Compound; Symmetry; Method; Net magnetic moment [μB per atom]
MgInCl3; No. 167; r2SCAN+rVV10; 0.00
MoRe2B2; P4/mbm; DFT (r2SCAN); 0.00
Cs8Zr4SbF21; No. 1; DFT (r2SCAN); 0.00
LiCaHg; No. 44; DFT-PBEsol; 0.00
KCu2Se2; I4/mmm; rev-vdW-DF2; 0.00
PaNpO6; Fm-3m; DFT-PBEsol; 0.00
SrMgHF3; No. 36; hybrid DFT (HSE06); 0.00
MgZrRu2; No. 225; r2SCAN+rVV10; 0.00